DFT results

DFT-r2SCAN run on Ag7PdF12 (space group R-3, No. 148) finished: maximum ρλ over the transport axes = 109 ×10⁻¹⁶ Ω m², transport spin polarisation = -93 %
DFT-r2SCAN run on Ba2Pd6PtSi (space group C2/m, No. 12) finished: maximum ρλ over the transport axes = 51.0 ×10⁻¹⁶ Ω m²
DFT-r2SCAN run on ScHfPt4Al2 (space group P-6m2, No. 187) finished: maximum ρλ over the transport axes = 28.6 ×10⁻¹⁶ Ω m²
DFT-r2SCAN run on SrAuGa6 (space group P4/mmm, No. 123) finished: maximum ρλ over the transport axes = 30.4 ×10⁻¹⁶ Ω m²
DFT-r2SCAN run on Sc4TiN4 (space group I4/m) finished: maximum ρλ over the transport axes = 28.3 ×10⁻¹⁶ Ω m²
DFT-r2SCAN run on Cr3GeN (space group P-421m) finished: maximum ρλ over the transport axes = 43.4 ×10⁻¹⁶ Ω m²
DFT-r2SCAN run on YRh4Zn3 (space group P4/mmm, No. 123) finished: maximum ρλ over the transport axes = 12.3 ×10⁻¹⁶ Ω m²
DFT-r2SCAN run on Y6PtZn5 (space group Cmmm, No. 65) finished: maximum ρλ over the transport axes = 21.7 ×10⁻¹⁶ Ω m²
DFT-r2SCAN run on BaCu4Zn9 (space group I4/mcm) finished: maximum ρλ over the transport axes = 16.1 ×10⁻¹⁶ Ω m²
DFT-r2SCAN run on Mg2HfZr9 (space group P4/mmm, No. 123) finished: maximum ρλ over the transport axes = 31.5 ×10⁻¹⁶ Ω m²
DFT-r2SCAN run on Ho3Ru4Si12 (space group Cmce, No. 64) finished: maximum ρλ over the transport axes = 50.9 ×10⁻¹⁶ Ω m²
DFT-r2SCAN run on Fe5Ni6Zn (space group Immm, No. 71) finished: maximum ρλ over the transport axes = 12.5 ×10⁻¹⁶ Ω m², transport spin polarisation = 77 %